crystal	space group	case	theory	result
PdRh2Zr	P4/mmm, no. 123	-	DFT-PBEsol	elastic stiffness constant C13 173.4 GPa; elastic stiffness constant C33 325.5 GPa; elastic stiffness constant C44 139.9 GPa; Drude plasma energy ħω_p averaged over directions 5.423 eV; ω_p (basal plane) 5.500 eV; c-axis Drude plasma frequency 5.268 eV
C2CsKPd	P3m1, no. 156	lattice fixed to that of RbKPdC2	DFT (LDA)	lowest zone-center optical phonon frequency (negative if imaginary) 41.25 cm^-1